DFT results

r2SCAN+rVV10 gives an unsupported (001) nanosheet comprising 6 cationic layers of antipolar Pbca-ZrO2 (indexing cell 10.1 Å × 5.3 Å × 5.1 Å, H2O uptake of 2 per 53 Å² per side) (remark: not checked against measurements; sensitive to the arrangement of H; the k-mesh can miss a band edge) an ionisation energy (mean of both faces) of 6.42 eV, an electron affinity (mean of both faces) of 1.99 eV and a calculated band gap (counting any surface states) of 4.4 eV.
one-shot HSE06 on r2SCAN+rVV10 orbitals and geometries gives a slab model of the monoclinic HfO2 (100) surface (P21/c, free-standing, 6 cation layers) (27 Å² surface cell, 1 × (one O swapped for 2 F) on each of the top and bottom faces) (remark: this method missed its lab check; the k-mesh can miss a band edge) an ionisation energy (from the bulk band edge, mean of both faces) of 9.84 eV.